Formula  Case  Theory  Remark  Result
amorphous InZnO_x (In/Zn = 1/5)  O atom (bonded to 1 In and 3 Zn; 3.99 Å from the defect) at an O vacancy holding one H (charge -1; as H on metal; the missing O was bonded to 4 Zn; nearest metals Zn at 1.8 Å, Zn at 1.9 Å, Zn at 2.2 Å, Zn at 2.8 Å and Zn at 3.4 Å)  LAK on r2SCAN geometries  such values missed their lab check; a learned potential made the glass; it may ionize in a larger cell; metals trap two of the electrons, and in HSE06 such forms are almost never as stable as charge +1; the sign means little, as η is near 1  quadrupole coupling C_Q of ¹⁷O 2.24 MHz
reduced-density amorphous InGaZnO4 (ρ = 5.24 g cm⁻³)  O atom (bonded to 3 In and 1 Zn at 2.08 to 2.27 Å), pristine, quenched model 6  r2SCAN with semicore states  such values missed their lab check; a learned potential made the glass  quadrupole coupling C_Q of ¹⁷O -2.20 MHz
amorphous InGaO_x (In/Ga = 3/1)  O atom (of a hydroxyl; neighbours Ga at 1.91 Å (which has 4 O), In at 2.22 Å (6 O), In at 2.27 Å (6 O); H at 0.994 Å; 0.99 Å from the defect) at interstitial H (charge +1; as a hydroxyl; nearest metals Ga at 2.3 Å, In at 2.6 Å, In at 2.8 Å, In at 3.0 Å and In at 3.0 Å)  r2SCAN meta-GGA  such values missed their lab check; a learned potential made the glass  quadrupole coupling C_Q of ¹⁷O -4.89 MHz; field-gradient asymmetry η 0.37
amorphous InGaZnO_x (In/Ga/Zn molar ratio 1/3/2)  O atom (bonded to 2 In, 1 Ga and 1 Zn; 3.58 Å from the defect) at interstitial H (charge -1; as a hydroxyl; nearest metals Zn at 2.6 Å, Ga at 2.6 Å, Ga at 2.7 Å, In at 3.3 Å and In at 3.3 Å)  HSE06 on r2SCAN geometries  such values missed their lab check; a learned potential made the glass; metals trap two of the electrons, and in HSE06 such forms are almost never as stable as charge +1  quadrupole coupling C_Q of ¹⁷O 2.21 MHz
amorphous InGaZnO_x (In/Ga/Zn molar ratio 1/2/1)  O atom (bonded to 1 In and 2 Ga; 2.85 Å from the defect) at interstitial H (charge -1; as H on metal; nearest metals Zn at 1.8 Å, In at 1.9 Å, Zn at 2.8 Å, Ga at 3.0 Å and Zn at 3.2 Å)  HSE06 on r2SCAN geometries  such values missed their lab check; a learned potential made the glass; usually not the lowest form at this charge; includes a lasting rearrangement of the glass  quadrupole coupling C_Q of ¹⁷O 5.47 MHz
amorphous InGaZnO_x (In/Ga/Zn molar ratio 3/1/2)  O atom (bonded to 2 In and 1 Ga; to 3 In and 1 Ga without the defect; 2.53 Å from the defect) at an O vacancy (charge +2; the missing O was bonded to 3 In and 1 Ga; nearest metals Ga at 2.2 Å, In at 2.3 Å, In at 2.4 Å, In at 2.5 Å and Zn at 3.2 Å)  HSE06 on r2SCAN geometries  such values missed their lab check; a learned potential made the glass  quadrupole coupling C_Q of ¹⁷O 5.02 MHz
amorphous InGaO_x (In/Ga = 1/1)  O atom (neighbours Ga at 1.82 Å (which has 4 O), In at 2.13 Å (5 O), In at 2.34 Å (6 O); 3.25 Å from the defect) at an O vacancy holding two H (charge 0; as two H on metals; the missing O was bonded to 2 In and 1 Ga; nearest metals Ga at 1.9 Å, In at 2.1 Å, In at 2.2 Å, Ga at 3.6 Å and In at 3.7 Å)  HSE06 on r2SCAN geometries  such values missed their lab check; a learned potential made the glass; the sign means little, as η is near 1  quadrupole coupling C_Q of ¹⁷O -4.09 MHz; field-gradient asymmetry η 0.89
amorphous Ga2O3  O atom (bonded to 3 Ga; 3.11 Å from the defect) at an O vacancy (charge 0; the missing O was bonded to 3 Ga; nearest metals Ga at 1.4 Å, Ga at 1.5 Å, Ga at 2.3 Å, Ga at 3.2 Å and Ga at 3.6 Å)  HSE06 on r2SCAN geometries  such values missed their lab check; a learned potential made the glass  quadrupole coupling C_Q of ¹⁷O 5.66 MHz